{"compound": "CaIrMg2", "space_group": "No. 63", "method": "r2SCAN+SOC", "average DOS within approximately ±0.4 eV of the Fermi level [states/eV per atom]": 0.425}
{"compound": "Pt4PdNi5", "space_group": "P4/mmm", "method": "vdW-DF2", "remark": "doubtful: it includes the strain energy of another functional's geometry", "E_f [eV atom⁻¹]": 0.05}
{"compound": "Br3ClCs2Hg(100) surface", "space_group": "No. 71", "system": "10.9 Å film", "method": "BEEF-vdW", "remark": "doubtful: it includes the strain energy of another functional's geometry", "surface energy per unit area [J m⁻²]": 0.17}
{"compound": "NbRu3", "space_group": "No. 139", "system": "substitutional Mn on the Ru site (site 2 of 2), 1 in 24", "method": "DFT-PBEsol", "average DOS within approximately ±0.4 eV of the Fermi level [states/eV per atom]": 1.075, "spin polarisation near the Fermi level [%]": -2.74, "net μ_spin per cell [μB]": 2.063, "max. atomic spin moment ms [μB]": 2.422}
{"compound": "lanthanum zirconium oxide", "space_group": "No. 227", "system": "substitutional Gd on the La site, 1 in 8", "method": "DFT-PBEsol", "lattice constant a [Å]": 10.71, "average nearest-neighbor distance at the 8-coordinate dopant site [Å]": 2.485, "per-atom volume change ΔV/V0 [%]": -0.780}
{"compound": "RuAuZn2", "space_group": "P4/mmm", "system": "neutral Zn vacancy, 32-atom cell, from the pure elements", "method": "DFT-r2SCAN", "formation enthalpy [eV]": 2.21}
{"compound": "Cs2F5NaNbO", "space_group": "No. 107", "method": "DFT-r2SCAN", "lattice constant a [Å]": 6.320, "lattice constant c [Å]": 8.741}
{"compound": "Ta2MoZnGa", "space_group": "Pmc21", "method": "BLYP", "remark": "doubtful: it includes the strain energy of another functional's geometry", "E_f [eV atom⁻¹]": 0.03}